| Crystal | Symmetry | System | Method | Remark | Result |
|---|---|---|---|---|---|
| hexagonal Y₃RuSn₃Ge₂ | P6̄2m | -1.5% [11̄00] uniaxial strain | PET-OMat-S (machine-learned potential) | - | total energy per atom referenced to zero strain 0.237 meV per atom; uniaxial stress (tension positive) -0.313 GPa |
| AlGaSSe2 | Cm | Cm order with 57% unlike pairs | rSCAN | doubtful: it includes the strain energy of another functional's geometry | relative energy E_rel (reference: Cc ordering) -1.004 meV per atom |
| IrAg7 | Fm-3m | on the lattice of IrPd7 | SevenNet-l3i5 (machine-learned potential) | - | aggregate compressional wave velocity V_P 4.535 km/s; isotropic aggregate V_S 1.914 km/s; Debye temperature Θ_D from the average sound velocity 259.7 K |
| Ba3Mg3CdAu4 | Cm | - | r2SCAN | - | atomic volume 27.3 Å^3/atom |